Simulation summary

[DFT-PBEsol] WCo in R-3m: theoretical energy gap = 0.0 eV
[vdW-DF-cx] MgSc4RuGa2 in R-3m, neutral Ga-on-Ru antisite, 32-atom cell, from the pure elements (remark: doubtful: it includes the strain energy of another functional's geometry): formation energy E_f = -0.4 eV
[DD-r2SCANH] cubic La2O3 in Ia-3, cubic: theoretical largest eigenvalue gap in the neighborhood of the Fermi level = 5.849 eV, theoretical HOMO-LUMO gap = 5.849 eV [measured: La2O3 (C-form, Ia-3): optical gap = 5.6 eV (film, onset of strong absorption, UV absorption edge)]
[DFT-PBEsol] Mn-Co-Ni compound Mn2CoNi in I-4m2, tetragonal (remark: doubtful): theoretical energy gap = 0.0 eV